First-principles data

Compound  Symmetry  Functional  Remark  Formation energy per atom [eV per atom]
TaMoS2Se2  P-6m2  LDA  doubtful: it includes the strain energy of another functional's geometry  -0.92